Task: estimate the transition-state theory on optB88-vdW//r2SCAN+rVV10 result for HfCl4 adsorbed on a full inhibitor layer of (dimethylamino)trimethylsilane (bound by SiMe3(NMe2) → SiC5H14N* + ½ H2; 0.9 per nm²) on clean (010) surface of orthorhombic NiSi (Pnma, b < a and b < c) (in-plane cell area 1.13 nm², pressure of the gas 10 Pa) (remark: not checked against measurements; the slab has a lower form; with estimated vibrations).
Answer: log10 of the equilibrium fractional coverage of the molecular (non-dissociated) precursor state at 250 °C, ignoring its reactions -0.4

Q: What does RPBE//r2SCAN+rVV10 give for the etch step (*CH2)SiF2(CH3) + HF(g) + NH3(g) → *CH3 + NH3(g) + SiF3(CH3)(g) (HF breaking the last Si-C back bond, with NH3 as the proton's relay) on α-cristobalite SiO2(101) with 4.9 single silanols per nm² (1.63 nm² cell) (remark: not checked against measurements)?
A: The energy of reaction for infinitely separated reactants and products is -1.48 eV, the final-state energy relative to the separated reactants (products still adsorbed) is -1.68 eV and the E(both gaseous products desorbed) − E(both adsorbed) is 0.20 eV.

Task: estimate the r2SCAN result for an In atom (neighbours O at 2.12, 2.13, 2.18 and 2.24 Å; nearest metal Ga at 2.79 Å; 1.79 Å from the defect) with the most spin in its sphere at an O vacancy holding one H (charge 0; as H on metal; the missing O was bonded to 1 In, 1 Ga and 1 Zn; nearest metals Ga at 1.6 Å, In at 1.8 Å, Ga at 2.6 Å, Ga at 3.5 Å and Ga at 3.6 Å) in glassy InGaZnO₄ (remark: not checked against measurements; a learned potential made the glass; the structure isn't a minimum in HSE06; this method's Ga and In couplings were 30 to 70% too small in two measured radicals; the isotropic part lacks core polarization; this form is never the stable one in HSE06).
Answer: isotropic part of the ¹¹⁵In hyperfine tensor 2115 MHz, ¹¹⁵In HFCC (smallest-magnitude principal component) 2032 MHz, principal value of A(¹¹⁵In) with the second-largest magnitude 2038 MHz and largest-magnitude eigenvalue of the In-115 hyperfine matrix 2276 MHz

Q: What does r2SCAN+rVV10 give for a single adsorbed Cu atom on Cu(111) surface-alloyed with Ta to 25% of the top layer (remark: this method missed its lab check on metal adatoms; the added element's arrangement is assumed)?
A: The atomic adsorption energy with respect to the isolated atom (negative means binding) is -3.375 eV.

Task: estimate the r2SCAN+rVV10 result for fluorinated rutile SnO2(110), with 4.7 terminal F and 4.7 bridging F per nm², after adsorbing 6.2 HF per nm² (1.29 nm² cell) (remark: a rebuilt layer, which a real surface needn't reach; from a provisional projection; sensitive to the slab's thickness).
Answer: ⟨ICOHP⟩ of H–O bonds, added H bound to 1 O -8.77 eV and average H–O ICOBI of added H atoms coordinated to 1 O 0.69

Q: What does B2GP-PLYP-D3(BJ)//ωB97X-D3(BJ) give for the gas-phase dissociation SnH3(NEt2) → SnH3 + NEt2 (remark: not checked against measurements)?
A: The bond dissociation energy D_0 is 2.58 eV.

Q: What does RPBE//rev-vdW-DF2 give for the reaction RuO(OH)* → RuO2* + H* on Ru/Si-terminated CsCl-type RuSi(110)?
A: The Ea from the adsorbed reactant is 1.15 eV.

Q: What does a collision-limit estimate on ωB97M-V//PBE0-D3(BJ) give for the gas-phase reaction TaF4(NEtMe) → TaF3(NEtMe) + F (remark: not checked against measurements)?
A: The log10 of an upper bound on the high-pressure rate constant in s⁻¹ at 200 °C is -47.2, the log10 of an upper bound on the high-pressure rate constant in s⁻¹ at 300 °C is -36.0 and the log10 of an upper bound on the high-pressure rate constant in s⁻¹ at 400 °C is -28.1.

Q: What does scalar-relativistic r2SCAN give for an isolated pair of neutral He and Zn atoms (lowest electronic state found)?
A: The highest occupied orbital eigenvalue εH at 0.25 Å is -4.21 eV, the highest occupied orbital eigenvalue εH at 0.3 Å is -4.17 eV, the highest occupied orbital eigenvalue εH at 0.35 Å is -4.13 eV, the highest occupied orbital eigenvalue εH at 0.4 Å is -4.09 eV, the highest occupied orbital eigenvalue εH at 0.45 Å is -4.02 eV and the highest occupied orbital eigenvalue εH at 0.5 Å is -3.93 eV.

Task: estimate the r2SCAN+rVV10 result for a single Al adatom on free-standing monolayer h-BN with one B monovacancy under 2% biaxial tensile strain (adatom at its binding site).
Answer: electrons lost by Al according to Bader charge analysis 2.48 e, Hirshfeld magnetic moment of Al 0.00 μ_B, total magnetic moment 0 μ_B and d_min(Al–N) 1.71 Å

Q: What does r2SCAN give for an O atom (neighbours Ga at 1.90 Å (which has 4 O), Ga at 1.93 Å (4 O), Ga at 1.99 Å (4 O); 2.31 Å from the defect) at an O vacancy holding one H (charge +1; as H on metal; the missing O was bonded to 3 Ga; nearest metals Ga at 1.7 Å, Ga at 2.0 Å, Ga at 2.0 Å, Ga at 2.9 Å and Ga at 3.1 Å) in glassy Ga₂O₃ (remark: not checked against measurements; a learned potential made the glass; without the cell's charged background, about 0.2 eV higher per unit of positive charge; with the core hole its sign may differ)?
A: The ΔEB(O 1s, initial state) with respect to the pristine-film O average is 1.48 eV and the change in the atom's initial-state O 1s binding energy on introducing the defect is 0.91 eV.

Q: What does a collision-limit estimate on CCSD(T)//PBE0-D3(BJ) give for the gas-phase reaction AlCl2(OSiH3) → AlCl(OSiH3) + Cl (remark: not checked against measurements)?
A: The log10 of an upper bound on the high-pressure rate constant in s⁻¹ at 200 °C is -36.1, the log10 of an upper bound on the high-pressure rate constant in s⁻¹ at 300 °C is -26.8 and the log10 of an upper bound on the high-pressure rate constant in s⁻¹ at 400 °C is -20.2.

Task: estimate the vdW-DF2 result for clean RuAl(110) with adsorbed CHF₃ (associative (non-dissociative) adsorption at 1.00 nm⁻²) (remark: the same calculation in r2SCAN+rVV10 missed its lab check).
Answer: adsorption energy, defined as E(adsorbate/surface) − E(surface) − E(free adsorbate) -0.19 eV

Q: What does r2SCAN+rVV10 give for titanium-doped Hf₀.₅Zr₀.₅O₂ in the polar Pca2_1 phase, Ti on 6.25% of cation sites (-2% biaxially strained (111) film, disorder represented by a single Hf₁₅Zr₁₅Ti₂O₆₄ SQS, concerted polarization flip, polar and spacer layers exchanging roles)?
A: The mean anion displacement relative to the cations is 0.602 Å and the average dynamical charge per anion along the switching path is -1.97 e.

Q: What does rev-vdW-DF2 give for Ta on Mo's site beside a vacancy of S in free-standing monolayer 2H-MoS2?
A: The stable defect charge q (EF = midgap) is -1 e.

Q: What does r2SCAN+rVV10 give for SiMeCl3 adsorbed on bare Ru(0001) (coverage 0.99 per nm², intact) (remark: this method missed its lab check; at best metastable, as a reacted form is lower in r2SCAN+rVV10)?
A: The adsorption energy, defined as E(adsorbate/surface) − E(surface) − E(free adsorbate) is -0.85 eV.